Simulation summary

We ran HISS on oxygen vacancy with incorporated hydrogen near the interface between amorphous SiO2 and the amorphous InGaZnO4 beneath it (0.3 Å into the amorphous SiO2 from interface 1) (remark: one site in one model; not checked against measurements) and found that its E_bind of H (isolated-atom reference, positive = stable against loss of the atom), same charge +1 with and without the atom is 3.95 eV and its binding energy of H relative to a free H atom (positive if bound), Fermi level at the CBM of amorphous InGaZnO4 is 3.41 eV.